First-principles data

second transition state in the aqueous cleavage of the Si-O bond of SiH-O at a corner of the cage Si4O6, whose other corners bear H (a cluster model of hydrogen silsesquioxane) by HF2⁻, 3 further explicit waters, etchant at 1 mol/L, associative path; at this point: Si-O breaks
functional: ωB97M-V/SMD//B3LYP-D4
Wiberg index of the scissile Si–O bond to the leaving group: 0.26
intrinsic atomic orbital (IAO) charge on the Si center: 1.66 e
IAO-derived partial atomic charge on the O being displaced: -1.02 e

INT2 structure on the aqueous-phase pathway for Si–O scission of Si(OSiH3)2(OH)-OSiH3 (a molecular model of SiO2) by the NH2O⁻ anion, 3 further explicit waters, etchant at 1 mol/L, associative path; at this point: adduct
functional: ωB97M-V/SMD//B3LYP-D4
Wiberg index of the scissile Si–O bond to the leaving group: 0.51
intrinsic atomic orbital (IAO) charge on the Si center: 1.77 e
IAO-derived partial atomic charge on the O being displaced: -1.02 e

the third transition state in the aqueous cleavage of the Si-O bond of SiF3-OSiF3 (a cluster model of SiO2) by HF with H3O⁺, 3 further explicit waters, etchant at 1 mol/L, its parts already together, associative path; at this point: H transfer
functional: ωB97M-V/SMD//B3LYP-D4
Wiberg index of the scissile Si–O bond to the leaving group: 0.39
intrinsic atomic orbital (IAO) charge on the Si center: 2.01 e
IAO-derived partial atomic charge on the O being displaced: -0.92 e

first transition state in the aqueous cleavage of the Si-O bond of Si(C3H7)(OH)2-OSiH3 (a cluster model of a low-k film or a silane's monolayer) by water, 3 further explicit waters, in pure water, associative path; at this point: Si-O forms and 2 H transfers
functional: ωB97M-V/SMD//B3LYP-D4
Wiberg index of the scissile Si–O bond to the leaving group: 0.54
intrinsic atomic orbital (IAO) charge on the Si center: 1.76 e
IAO-derived partial atomic charge on the O being displaced: -1.04 e
Wiberg bond index of the forming Si–O bond: 0.49

intermediate in the aqueous cleavage of the Si-O bond of Si(CH3)3-OSiH3 (a cluster model of a low-k organosilicate) by HF2⁻, 3 further explicit waters, etchant at 1 mol/L, associative path; at this point: adduct
functional: ωB97M-V/SMD//B3LYP-D4
Wiberg index of the scissile Si–O bond to the leaving group: 0.43
intrinsic atomic orbital (IAO) charge on the Si center: 1.54 e
IAO-derived partial atomic charge on the O being displaced: -0.97 e
Wiberg index of the Si–F bond just formed: 0.32

second transition state in the aqueous cleavage of the Si-O bond of Si(OPO(OH)2)(OSiH3)2-OSiH3 (a cluster model of SiO2) by water (helped by H3PO4), 3 further explicit waters, etchant at 1 mol/L, associative path; at this point: 2 H transfers
functional: ωB97M-V/SMD//B3LYP-D4
Wiberg index of the scissile Si–O bond to the leaving group: 0.69
intrinsic atomic orbital (IAO) charge on the Si center: 1.86 e
IAO-derived partial atomic charge on the O being displaced: -1.00 e

TS2 (Si–O hydrolysis assisted by H2SO4, SiO2 model cluster Si(OH)F2-OSiH3, aqueous phase), 3 further explicit waters, etchant at 1 mol/L, its parts already together, associative path; at this point: 2 H transfers
functional: ωB97M-V/SMD//B3LYP-D4
Wiberg index of the scissile Si–O bond to the leaving group: 0.49
intrinsic atomic orbital (IAO) charge on the Si center: 1.97 e
IAO-derived partial atomic charge on the O being displaced: -0.96 e

first transition state in the aqueous cleavage of the Si-O bond of SiH(OSiH3)2-OSiH3 (a cluster model of hydrogen silsesquioxane) by H3PO4, 3 further explicit waters, etchant at 1 mol/L, associative path; at this point: Si-O forms
functional: ωB97M-V/SMD//B3LYP-D4
Wiberg index of the scissile Si–O bond to the leaving group: 0.68
intrinsic atomic orbital (IAO) charge on the Si center: 1.62 e
IAO-derived partial atomic charge on the O being displaced: -0.99 e
Wiberg bond index of the forming Si–O bond: 0.25

first intermediate in the aqueous cleavage of the Si-O bond of Si(NH2)(OH)2-OSiH3 (a cluster model of silicon oxynitride) by HF2⁻, 3 further explicit waters, etchant at 1 mol/L, associative path; at this point: adduct
functional: ωB97M-V/SMD//B3LYP-D4
Wiberg index of the scissile Si–O bond to the leaving group: 0.66
intrinsic atomic orbital (IAO) charge on the Si center: 1.89 e
IAO-derived partial atomic charge on the O being displaced: -1.03 e
Wiberg index of the Si–F bond just formed: 0.50

the third transition state in the aqueous cleavage of the Si-O bond of SiF3-OSi(OH)3 (a cluster model of SiO2) by water (helped by HF), 3 further explicit waters, etchant at 1 mol/L, associative path; at this point: H transfer
functional: ωB97M-V/SMD//B3LYP-D4
Wiberg index of the scissile Si–O bond to the leaving group: 0.44
intrinsic atomic orbital (IAO) charge on the Si center: 2.03 e
IAO-derived partial atomic charge on the O being displaced: -0.90 e

the first intermediate in the aqueous cleavage of the Si-O bond of Si(NH2)3-OSiH3 (a cluster model of silicon oxynitride) by HF with H3O⁺, 3 further explicit waters, etchant at 1 mol/L, its parts already together, associative path; at this point: adduct
functional: ωB97M-V/SMD//B3LYP-D4
Wiberg index of the scissile Si–O bond to the leaving group: 0.65
intrinsic atomic orbital (IAO) charge on the Si center: 1.80 e
IAO-derived partial atomic charge on the O being displaced: -1.02 e
Wiberg index of the Si–F bond just formed: 0.46

third transition state in the aqueous cleavage of the Si-O bond of Si(OH)2-O in the ring Si(OH)2O(Si(OH)2O)3 (a cluster model of SiO2) by water, 3 further explicit waters, in pure water, associative path; at this point: H transfer
functional: ωB97M-V/SMD//B3LYP-D4
Wiberg index of the scissile Si–O bond to the leaving group: 0.43
intrinsic atomic orbital (IAO) charge on the Si center: 1.87 e
IAO-derived partial atomic charge on the O being displaced: -0.93 e

the first intermediate in the aqueous cleavage of the Si-O bond of SiF3-OAs(OH)2 (a cluster model of arsenic-doped oxide) by acid hydrolysis with H3O⁺, 3 further explicit waters, etchant at 1 mol/L, associative path; at this point: adduct
functional: ωB97M-V/SMD//B3LYP-D4
Wiberg index of the scissile Si–O bond to the leaving group: 0.72
intrinsic atomic orbital (IAO) charge on the Si center: 2.03 e
IAO-derived partial atomic charge on the O being displaced: -0.96 e

first intermediate in the aqueous cleavage of the Si-O bond of Si(OH)2-O in the ring Si(OH)2O(Si(OH)2O)3 (a cluster model of SiO2) by HF with H3O⁺, 3 further explicit waters, etchant at 1 mol/L, its parts already together, associative path; at this point: adduct
functional: ωB97M-V/SMD//B3LYP-D4
Wiberg index of the scissile Si–O bond to the leaving group: 0.67
intrinsic atomic orbital (IAO) charge on the Si center: 1.95 e
IAO-derived partial atomic charge on the O being displaced: -1.01 e
Wiberg index of the Si–F bond just formed: 0.48

third transition state in the aqueous cleavage of the Si-O bond of SiH(OH)2-OSiH3 (a cluster model of hydrogen silsesquioxane) by H3PO4, 3 further explicit waters, etchant at 1 mol/L, associative path; at this point: Si-O breaks
functional: ωB97M-V/SMD//B3LYP-D4
Wiberg index of the scissile Si–O bond to the leaving group: 0.18
intrinsic atomic orbital (IAO) charge on the Si center: 1.65 e
IAO-derived partial atomic charge on the O being displaced: -0.88 e

first saddle point along the Si–O bond-breaking path for Si(OH)3-OSiH3 (SiO2 cluster model) + F⁻ in water, 1 further explicit water, etchant at 1 mol/L, associative path; at this point: Si-F forms
functional: ωB97M-V/SMD//B3LYP-D4
Wiberg index of the scissile Si–O bond to the leaving group: 0.63
intrinsic atomic orbital (IAO) charge on the Si center: 1.91 e
IAO-derived partial atomic charge on the O being displaced: -1.04 e
Wiberg bond index of the forming Si–F bond: 0.21